DFT results

[PBE] As1 K1 Mg1 (space group P4/nmm, No. 129), (100)-oriented surface, 9.2 Å film: valence band maximum below the vacuum level = 3.49 eV
[PBE] LiNbO3-type LiTaO₃, (11-20)-oriented surface, 7.7 Å film: valence band maximum below the vacuum level = 6.98 eV